Computed values

Task: estimate the r2SCAN result for Pd3Zn (#47) (constrained to the Rh3Zn lattice) (remark: doubtful: the average over energy may be far from the value at the Fermi level itself, and can even change the other way).
Answer: electronic DOS in a window of about ±0.2 eV centered on the Fermi energy 0.722 states/eV per atom

Task: estimate the LDA result for Rh3Al2In (#123).
Answer: electronic DOS in a window of about ±0.2 eV centered on the Fermi energy 0.293 states/eV per atom

Task: estimate the HSE06 result for Mg2Pd2Ga (#71).
Answer: electronic DOS in a window of about ±0.2 eV centered on the Fermi energy 0.317 states/eV per atom, G_Hill 30.70 GPa, isotropic Young's modulus in the Voigt–Reuss–Hill (VRH) scheme 82.49 GPa, Poisson's ratio (Voigt–Reuss–Hill average) 0.344, polycrystalline longitudinal sound velocity 4.524 km s⁻¹ and transverse sound velocity v_t of the polycrystalline aggregate 2.208 km s⁻¹

Q: What does OFR2 give for Zr2CuAs4 (#115)?
A: The electronic DOS in a window of about ±0.2 eV centered on the Fermi energy is 0.232 states/eV per atom.

Q: What does PBEsol give for silicon carbide (#187)?
A: The electronic DOS in a window of about ±0.2 eV centered on the Fermi energy is 0.288 states/eV per atom, the ⟨v_F⟩ is 10.78 10⁵ m/s and the relative energy E_rel (reference: P63mc structure) is 1237 meV/atom.

Task: estimate the rVV10 result for SiSTe (#166).
Answer: electronic DOS in a window of about ±0.2 eV centered on the Fermi energy 0.405 states/eV per atom

Q: What does r2SCAN+rVV10 give for PtNiGe2 (#26)?
A: The electronic DOS in a window of about ±0.2 eV centered on the Fermi energy is 0.281 states/eV per atom.

Q: What does SCAN give for LaRuIn5 (#123)?
A: The electronic DOS in a window of about ±0.2 eV centered on the Fermi energy is 0.391 states/eV per atom.

Q: What does PBEsol give for Zr6CuIn (Pm-3)?
A: The electronic DOS in a window of about ±0.2 eV centered on the Fermi energy is 0.879 states/eV per atom, the G_Hill is 54.23 GPa, the isotropic Young's modulus in the Voigt–Reuss–Hill (VRH) scheme is 139.5 GPa, the elastic stiffness c11 is 209.9 GPa, the elastic stiffness c12 is 58.16 GPa and the elastic stiffness c44 is 43.21 GPa.

Q: What does LDA give for Ti5Cr (Cmmm)?
A: The electronic DOS in a window of about ±0.2 eV centered on the Fermi energy is 1.327 states/eV per atom.

Q: What does PBEsol give for LaLiBi2 (#129) (remark: doubtful)?
A: The electronic DOS in a window of about ±0.2 eV centered on the Fermi energy is 0.313 states/eV per atom.

Task: estimate the r2SCAN+SOC result for Sc2HfTe4 (Cmmm) (+2% biaxial strain in the (001) plane).
Answer: electronic DOS in a window of about ±0.2 eV centered on the Fermi energy 0.632 states/eV per atom

Task: estimate the r2SCAN result for Ti2NbSi3 (P-6m2).
Answer: electronic DOS in a window of about ±0.2 eV centered on the Fermi energy 0.476 states/eV per atom, free-carrier plasma energy averaged over all directions 5.564 eV, intraband plasma frequency ω_p (E ∥ ab) 6.511 eV, ω_p ∥ c 2.843 eV, orientation-averaged ρλ product 10.75 10⁻¹⁶ Ω m² and product of resistivity and electron mean free path in the ab plane 7.958 10⁻¹⁶ Ω m²

Q: What does r2SCAN+SOC give for Mo5NbRh2 (#115) (constrained to the Ta5NbRh2 lattice)?
A: The electronic DOS in a window of about ±0.2 eV centered on the Fermi energy is 1.269 states/eV per atom.

Q: What does optB88-vdW give for TiAuAg2 (#139)?
A: The electronic DOS in a window of about ±0.2 eV centered on the Fermi energy is 0.893 states/eV per atom, the ⟨v_F⟩ is 2.540 10⁵ m/s, the spin polarisation near the Fermi level is 21.48 % and the largest atomic spin magnetic moment is 0.505 Bohr magnetons.

Q: What does MS2 give for cobalt distannide (#140) (-3% [110] uniaxial strain)?
A: The electronic DOS in a window of about ±0.2 eV centered on the Fermi energy is 0.463 states/eV per atom.